Calculated properties

Ca2Ag2Al (space group Immm)
functional: r²SCAN
atomic volume: 24 Å3/atom

Zr9W4Ni (space group P63/mmc)
functional: r²SCAN
formation energy: -0.1 eV atom⁻¹

C27H33N3O5 (space group P1)
functional: r2SCAN+rVV10
calculated smallest direct gap: 3.06 eV

LaPdPt4 (space group F-43m)
functional: r²SCAN
electron occupation of the 5d subshell per lanthanum atom: 2.1
normalized first moment of the occupied La 5d projected density of states about EF: -3.18 eV
electron occupation of the 4f subshell per lanthanum atom: 0.2
normalized first moment of the occupied La 4f projected density of states about EF: -2.24 eV
electron occupation of the 4d subshell per palladium atom: 9.5
normalized first moment of the occupied Pd 4d projected density of states about EF: -1.55 eV

cubic perovskite lead metagermanate
functional: r2SCAN shifted to the HSE06 gap
refractive index in the long-wavelength limit: 2.34
optical dielectric constant: 5.48
index of refraction at 589 nm: 2.42
lowest photon energy with direct absorption coefficient α_dir ≥ 1 μm⁻¹: 3.13 eV
calculated absorption threshold measured from the band-gap energy: 2.27 eV
lowest photon energy with direct absorption coefficient α_dir ≥ 10 μm⁻¹: 4.83 eV
experimental value: PbGeO3 (phase not stated): refractive index 2.042 (mean index)

Nb2CoAs (space group P21/m)
functional: r²SCAN
formation energy: -0.4 eV atom⁻¹

BaCu5In2 (space group Immm)
functional: r²SCAN
absorption cross section per unit volume of a small sphere in water from 400 to 700 nm: 25 μm²/μm³
absorption cross section per unit volume of a small sphere in water from 700 to 1350 nm: 3.5 μm²/μm³

Cu4InGe (space group F-43m)
functional: r²SCAN
absorption cross section per unit volume of a small sphere in water from 400 to 700 nm: 12 μm²/μm³
absorption cross section per unit volume of a small sphere in water from 700 to 1350 nm: 3.0 μm²/μm³